[HSE06] (110)-oriented TiSnS₃Se surface (Imm2, No. 44), 10.1 Å thick film: VBM depth below vacuum = 6.18 eV
[mTASK] LaPbO2Cl (P21/m), (001) surface, 15.8 Å film: VBM depth below vacuum = 5.18 eV
[r²SCAN] (112̄0)-oriented LaCu₂InO₄ surface (P3̄m1, No. 164), 3.6 Å thick film: VBM depth below vacuum = 4.43 eV
[HSE06] BaAsF (C2/m), (010) surface, 8.9 Å film: VBM depth below vacuum = 2.70 eV